Simulation summary

With binary-encounter-Bethe (BEB) theory on G0W0 levels//ωB97X-D3(BJ), we obtain for gaseous CN (name: cyano radical) (remark: not checked against measurements) a total ionisation cross section σ_ion for 200 eV electrons of 2.62 Å², a total ionisation cross section σ_ion for 500 eV electrons of 1.59 Å² and a total ionisation cross section σ_ion for 1000 eV electrons of 0.981 Å².
Calculations on gaseous InF2(OH) (name: difluoro(hydroxo)indium) with binary-encounter-Bethe (BEB) theory on G0W0 levels//ωB97X-D3(BJ) (remark: not checked against measurements) yield a total ionisation cross section σ_ion for 200 eV electrons of 7.60 Å², a total ionisation cross section σ_ion for 500 eV electrons of 5.04 Å² and a total ionisation cross section σ_ion for 1000 eV electrons of 3.22 Å².
With binary-encounter-Bethe (BEB) theory on G0W0 levels//ωB97X-D3(BJ), we obtain for gaseous AlHFCl (name: chlorofluorohydridoaluminium) (remark: not checked against measurements) a total ionisation cross section σ_ion for 200 eV electrons of 5.69 Å², a total ionisation cross section σ_ion for 500 eV electrons of 3.38 Å² and a total ionisation cross section σ_ion for 1000 eV electrons of 2.06 Å².
Calculations on gaseous MnO3 (name: manganese trioxide) with binary-encounter-Bethe (BEB) theory on G0W0 levels//ωB97X-D3(BJ) (remark: not checked against measurements) yield a total ionisation cross section σ_ion for 200 eV electrons of 6.83 Å², a total ionisation cross section σ_ion for 500 eV electrons of 4.48 Å² and a total ionisation cross section σ_ion for 1000 eV electrons of 2.85 Å².
With binary-encounter-Bethe (BEB) theory on G0W0 levels//ωB97X-D3(BJ), we obtain for gaseous [MgF2]2 (name: magnesium difluoride dimer) (remark: not checked against measurements) a total ionisation cross section σ_ion for 200 eV electrons of 7.73 Å², a total ionisation cross section σ_ion for 500 eV electrons of 5.03 Å² and a total ionisation cross section σ_ion for 1000 eV electrons of 3.18 Å².
Calculations on gaseous HfF4(OH2) (name: aquatetrafluorohafnium) with binary-encounter-Bethe (BEB) theory on G0W0 levels//ωB97X-D3(BJ) (remark: not checked against measurements) yield a total ionisation cross section σ_ion for 200 eV electrons of 9.79 Å², a total ionisation cross section σ_ion for 500 eV electrons of 6.43 Å² and a total ionisation cross section σ_ion for 1000 eV electrons of 4.08 Å².
Calculations on gaseous NF (name: nitrogen monofluoride) with binary-encounter-Bethe (BEB) theory on G0W0 levels//ωB97X-D3(BJ) (remark: not checked against measurements) yield a total ionisation cross section σ_ion for 200 eV electrons of 2.56 Å², a total ionisation cross section σ_ion for 500 eV electrons of 1.67 Å² and a total ionisation cross section σ_ion for 1000 eV electrons of 1.06 Å².
Calculations on gaseous O2CH (name: the neutral radical of the formato ligand) with binary-encounter-Bethe (BEB) theory on G0W0 levels//ωB97X-D3(BJ) (remark: not checked against measurements) yield a total ionisation cross section σ_ion for 200 eV electrons of 4.28 Å², a total ionisation cross section σ_ion for 500 eV electrons of 2.70 Å² and a total ionisation cross section σ_ion for 1000 eV electrons of 1.69 Å².